First-principles data

Calculations on F_O in low-density a-InGaZnO<sub>4</sub> (4.75 g/cm³) (O site, original bond lengths Ga–O 1.88 Å, In–O 2.10 and 2.22 Å, Zn–O 2.47 Å) with DD-PBE0 (remark: a learned potential made the glass; not checked against measurements; one site in one model; may include the glass's own relaxation) yield a (+/-) level's depth below the conduction band minimum of 0.22 eV.